Calculated properties

We ran rVV10 on CrVCl₄I₂ [C2/m, no. 12] (remark: not the ground state; doubtful: the cell and its end members may not have kept one structure) and found that its energy of mixing from VCl2I and CrCl2I in the Cmcm structure is 16.88 meV/atom.